BaZnCl4 in No. 60, (001) surface, 3.4 Å film by GGA-PBEsol → surface energy per unit area 0.2 J m-2
Ag2Al in No. 15, (100) surface, 10.6 Å film by BEEF-vdW (remark: doubtful: it includes the strain energy of another functional's geometry) → surface energy per unit area 0.9 J m-2
ZrCrAlC in No. 187, (11-20) surface, 4.6 Å film by BLYP (remark: doubtful: it includes the strain energy of another functional's geometry) → surface energy per unit area 1.5 J m-2
KAuCl2 in P63/mmc, (11-20) surface, 9.9 Å film by r²SCAN → surface energy per unit area 0.1 J m-2
L12-ordered AgCu3, (111) surface, 4.3 Å film by r²SCAN → surface energy per unit area 1.3 J m-2
Ti2MoMn3 in P4/mmm, (110) surface, 8.3 Å film by WC (remark: doubtful: it includes the strain energy of another functional's geometry) → surface energy per unit area 3.1 J m-2
SrTcO3 in No. 12, (110) surface, 10.4 Å film by MACE-MPA-0 (machine-learned potential) → surface energy per unit area 0.7 J m-2
Cs2TcBr4I2 in No. 139, (100) surface, 7.8 Å film by PET-OMAD-S (machine-learned potential) → surface energy per unit area 0.1 J m-2
AuAgCuIn3 in No. 12, (110) surface, 4.7 Å film by HSE06 (remark: doubtful: it includes the strain energy of another functional's geometry) → surface energy per unit area 0.6 J m-2
Fe2CoNi3 in P-3m1, (10-10) surface, 4.3 Å film by HSE06 (remark: doubtful: it includes the strain energy of another functional's geometry) → surface energy per unit area 1.8 J m-2
Ba2V2O7 in No. 12, (110) surface, 12.3 Å film by PET-OMAD-S (machine-learned potential) (remark: doubtful: the cells may differ in a second way, such as a distortion that only some of them made, so their differences needn't come from the stated change) → surface energy per unit area 0.4 J m-2
NaIn2I3 in No. 71, (001) surface, 14.3 Å film by TM (remark: doubtful: it includes the strain energy of another functional's geometry) → surface energy per unit area 0.2 J m-2
Ti5Co7 in No. 164, (10-10) surface, 8.2 Å film by MACE-MPA-0 (machine-learned potential) → surface energy per unit area 2.3 J m-2
Mg2CdSe3 in No. 9, (010) surface, 6.3 Å film by PET-OMAD-S+D3(BJ) (machine-learned potential) → surface energy per unit area 0.7 J m-2
Tl2ZrBr6 in No. 12, (110) surface, 11.9 Å film by LAK (remark: doubtful: it includes the strain energy of another functional's geometry) → surface energy per unit area 0.1 J m-2
CoS2Cl2 in No. 12, (001) surface, 20.9 Å film by MACE-MPA-0 (machine-learned potential) → surface energy per unit area 0.2 J m-2